{"compound": "chromium(II) telluride", "space_group": "No. 194", "measured": "CrTe (NiAs type, P63/mmc): ordered moment 2.45 μB (for Cr), saturation magnetisation 0.31 T (293 K)", "method": "DFT-r2SCAN", "largest site-resolved magnetic moment [Bohr magnetons]": 3.86, "magnetic polarization J [T]": 0.98, "magnitude of the spin polarization at the Fermi level [%]": 100, "magnetic energy difference ΔE = E_other − EFM (lowest-energy other order) [meV per magnetic atom]": 54}